Computed values

Formula; Case; Functional; Remark; Result
glassy InGaZnO4; "Ga atom (with a share of the trapped electrons; neighbours O at 1.92, 1.93, 1.95 and 2.02 Å; nearest metal Zn at 3.07 Å; 1.85 Å from the defect) at an O vacancy (charge 0; the missing O was bonded to 3 In and 1 Ga; nearest metals Ga at 1.8 Å, In at 2.0 Å, In at 2.3 Å, In at 2.6 Å and Ga at 3.6 Å)"; LAK ΔSCF on r2SCAN geometries; "not checked against measurements; a learned potential made the glass; it may ionize in a larger cell"; ΔE_B(Ga 2p) with respect to the pristine-film Ga average -0.27 eV
Al0.25Ga0.75N coherently grown on (0001)-oriented GaN; "Ga atom (bonded to 3 N at 1.96 to 2.00 Å; 1.9 Å from the defect's centre; 1.6 Å into the GaN from the interface at the N face (000-1) of GaN) at an N vacancy (charge 0; spin moment 1 μB; 0.9 Å into the GaN from the interface at the N face (000-1) of GaN) in a stack"; r2SCAN ΔSCF on HSE06 geometries; "atoms' shifts narrowly missed their lab check; one small model of the interface; the alloy is an ordered stand-in; the mean of any spin-split line"; Ga 2p core-level shift relative to the same atom in the defect-free structure -0.28 eV